DFT results

PBEsol on HSE06 geometries gives a N interstitial in c-boron nitride (charge +1, spin 1, about D2d symmetry, nucleus: B with 4 N at 1.53 to 1.58 Å, 2.51 Å from the atom with the most spin, mean of 4 alike) a ¹¹B isotropic HFCC of 1.15 MHz, a ¹¹B anisotropic hyperfine constant b (A∥ = a + 2b) of 0.83 MHz, a ¹¹B quadrupolar coupling constant C$_{Q}$ of -0.41 MHz and a spin density integrated over the atom's Voronoi cell of 0.000 electrons.

PBEsol on HSE06 geometries predicts that a pair made of Si-site B and Si-site Mg in alpha-quartz silicon(IV) oxide (charge 0, spin 1/2, about C1 symmetry, nucleus: B with 3 O at 1.35 to 1.38 Å, part of the defect, 3.04 Å from the atom with the most spin) has a ¹¹B isotropic HFCC of -0.12 MHz, a ¹¹B anisotropic hyperfine constant b (A∥ = a + 2b) of 0.67 MHz, a ¹¹B quadrupolar coupling constant C$_{Q}$ of 3.00 MHz and a spin density integrated over the atom's Voronoi cell of 0.001 electrons.

r2SCAN on HSE06 geometries gives a pair made of Si-site B and N-site C in beta-trisilicon tetranitride (P6$_{3}$/m, No. 176) (charge +1, spin 1/2, on the N site with 3 Si at a mean 1.73 Å, about C1 symmetry, nucleus: B with 3 N at 1.47 to 1.50 Å, part of the defect, 2.72 Å from the atom with the most spin) (remark: in a test radical the isotropic part was over 25% off the all-electron value) a ¹¹B isotropic HFCC of -1.11 MHz and a ¹¹B anisotropic hyperfine constant b (A∥ = a + 2b) of 0.85 MHz.

r2SCAN on HSE06 geometries gives a pair made of C-site B and a vacant C site in 4H-carborundum (P6$_{3}$mc, No. 186) (4H polytype, charge 0, spin 1/2, on the quasi-cubic site of C and the quasi-cubic site of C, about C1 symmetry, nucleus: B with 4 Si at 1.92 to 1.96 Å, part of the defect, 3.53 Å from the atom with the most spin) (remark: in a test radical the isotropic part was over 25% off the all-electron value) a ¹¹B isotropic HFCC of -1.70 MHz and a ¹¹B anisotropic hyperfine constant b (A∥ = a + 2b) of 0.85 MHz.